Simulation summary

Crystal  Case  Theory  Remark  Initial-state O 1s binding-energy shift (relative to its element's mean in the defect-free film) [eV]  Initial-state O 1s binding-energy shift (relative to the same atom without the defect) [eV]
low-density a-InGaZnO4 (ρ = 5.24 g/cm³)  O atom (bonded to 1 In, 1 Ga and 1 Zn; 2.95 Å from the defect) at an O vacancy holding two H (charge 0; as two H on metals; the missing O was bonded to 2 Ga and 2 Zn; nearest metals Ga at 1.8 Å, Zn at 2.1 Å, Ga at 2.7 Å, Zn at 2.7 Å and Zn at 3.6 Å)  r²SCAN  not checked against measurements; a learned potential made the glass; includes a lasting rearrangement of the glass; with the core hole its sign may differ  -0.72  -0.38
amorphous Ga-Zn oxide (Ga:Zn = 1:5)  O atom (bonded to 2 Ga and 1 Zn; to 1 Ga and 3 Zn without the defect; 1.91 Å from the defect) at an O vacancy holding two H (charge +2; as one H on metal and a hydroxyl; the missing O was bonded to 2 Ga and 1 Zn; nearest metals Ga at 1.4 Å, Zn at 1.9 Å, Ga at 2.3 Å, Zn at 3.6 Å and Zn at 3.6 Å)  r²SCAN  not checked against measurements; a learned potential made the glass; includes a lasting rearrangement of the glass; without the cell's charged background, about 0.2 eV higher per unit of positive charge; with the core hole its sign may differ  0.13  -0.11
a-InGaZnO (In:Ga:Zn = 5:1:6)  O atom (neighbours Ga at 1.84 Å (which has 4 O), In at 2.13 Å (6 O), In at 2.27 Å (6 O); 3.88 Å from the defect) at an O vacancy holding one H (charge +1; as H on metal; the missing O was bonded to 1 In, 1 Ga and 1 Zn; nearest metals Ga at 1.8 Å, Zn at 2.0 Å, In at 2.5 Å, Zn at 3.3 Å and In at 3.8 Å)  r²SCAN  not checked against measurements; a learned potential made the glass; without the cell's charged background, about 0.2 eV higher per unit of positive charge; with the core hole its sign may differ  0.08  -0.17
a-InGaZnO (In:Ga:Zn = 1:1:2)  O atom (bonded to 4 In; 3.57 Å from the defect) at interstitial H (charge -1; as a hydroxyl; nearest metals Zn at 2.4 Å, Zn at 2.4 Å, Zn at 2.5 Å, Ga at 2.8 Å and In at 3.0 Å)  r²SCAN  not checked against measurements; a learned potential made the glass; it may ionize in a larger cell; metals trap two of the electrons, and in HSE06 such forms are almost never as stable as charge +1; without the cell's charged background, about 0.2 eV higher per unit of positive charge; with the core hole its sign may differ  -0.02  -0.15